Calculated properties

a mean-field microkinetic model on RPBE//rev-vdW-DF2 (worse than guessing on published processes) predicts that thermal ALD of Mo2N on Mo/N-terminated β-Mo2N(001) from Mo((CH3)3CN)2(N(CH3)2)2, then H2, then NH3 (doses: 10 Pa for 2 s then 100 Pa for 10 s then 100 Pa for 10 s, with 5 s purges) (remark: this model missed its lab check; the model lacks some of a nitride's states, so a lack of growth may be false; the model has no sink for the precursor's carbon, so any that stays limits growth; saturation is unsure, as dense layers rebuild the surface; no growth of Mo2N; that may be false, as this functional puts deposition too far uphill) has a net Mo growth per cycle (400 °C) of 0.00 atoms/nm² and a net N growth per cycle (400 °C) of 0.00 atoms/nm².
a mean-field microkinetic model on r2SCAN+rVV10//rev-vdW-DF2 (worse than guessing on published processes) gives Mo growth on Mo(321) by thermal ALD with sequential exposures to MoO2(acetylacetonate)2 and H2 (doses: 10 Pa for 2 s then 100 Pa for 10 s, with 5 s purges, acac: acetylacetonate) (remark: this model missed its lab check; every site acts as a step edge in the model; the precursor already loosens a ligand as it lands; the model has no sink for the precursor's carbon, so any that stays limits growth; saturation is unsure, as dense layers rebuild the surface; no growth of Mo, with solid MoC favoured; that may be false, as this functional puts deposition too far uphill) a net Mo growth per cycle (100 °C) of 0.00 atoms/nm², a net Mo growth per cycle (200 °C) of 0.00 atoms/nm², a net Mo growth per cycle (300 °C) of 0.00 atoms/nm² and a net Mo growth per cycle (400 °C) of 0.0068 atoms/nm².
a mean-field microkinetic model on RPBE//rev-vdW-DF2 (worse than guessing on published processes) predicts that MoO2Br2-then-SiH3Cl thermal ALD of MoSi2 on Mo/Si-terminated tetragonal MoSi2 (110) (doses: 10 Pa for 2 s then 100 Pa for 10 s, with 5 s purges) (remark: this model missed its lab check; some by-products' volatility is assumed; no growth of MoSi2, with solid SiO2 favoured; that may be false, as this functional puts deposition too far uphill) has a net Mo growth per cycle (400 °C) of 0.00 atoms/nm² and a net Si growth per cycle (400 °C) of 0.0087 atoms/nm².
a mean-field microkinetic model on RPBE//rev-vdW-DF2 (worse than guessing on published processes) gives Mo5Si3 thermal ALD with alternating MoBr4 and Si3H8 pulses, MoBr4 first, on Si-terminated Mo5Si3(110) (doses: 10 Pa for 2 s then 100 Pa for 10 s, with 5 s purges) (remark: this model missed its lab check; growth from the precursor alone may be false; some by-products' volatility is assumed; self-limited growth, off the film's composition) a net Mo growth per cycle (300 °C) of 0.44 atoms/nm² and a net Si growth per cycle (300 °C) of 0.89 atoms/nm².